amorphous SiO₂ with 4.1 OH/nm², tetrakis(dimethylamido)hafnium adsorbed on a full inhibitor layer of bis(dimethylamino)dimethylsilane (bound by SiMe2(NMe2)2 + H* → SiC4H12N* + C2H7N; 2.1 per nm²), less one molecule per cell,, 1.45 nm² periodic slab model by ωB97M-V//r2SCAN+rVV10 (remark: not checked against measurements; one patch of a glass that a learned potential made; the reference layer relaxed to a lower form; the slab has a lower form) -> ΔE_ads for the molecularly adsorbed state (negative = stable) -0.88 eV